First-principles data

| Formula | Symmetry | Functional | Result |
|---|---|---|---|
| Ni₃Si (trinickel silicide) | I4/mmm, #139 | DFT (r2SCAN) | colour CIELAB (L*) 84; colour CIELAB (a*) -1; colour CIELAB (b*) 4; colour CIELAB (C*) 4 |
| Rh4 Sb3 Te5 | R3, #146 | DFT (r2SCAN) | electrons per atom (filled shells, Rh 4d) 8.3; band centre from the Fermi level (filled shells, Rh 4d) -3.18 eV; electrons per atom (filled shells, Sb 5s) 1.7; band centre from the Fermi level (filled shells, Sb 5s) -9.78 eV; electrons per atom (filled shells, Sb 5p) 3.2; band centre from the Fermi level (filled shells, Sb 5p) -3.72 eV |